Computed values

Formula  Symmetry  Functional  Result
ZrNCl (zirconium nitride chloride)  R3̄m  DD-r²SCANH with spin-orbit coupling  DD-r2SCANH minimum direct gap minus fundamental gap 0.46 eV
Ir₃Pd₂Si₃  Pbam  DFT-PBE  total magnetic moment per atom 0.0 μ_B/atom
Ba₁₄Mn₁₅GeO₃₅  F23  r²SCAN+U  computed minimum direct energy gap 1.42 eV
Ba₂CoNbO₆  Fm3̄m  DFT-PBEsol  total magnetic moment per atom 0.0 μ_B/atom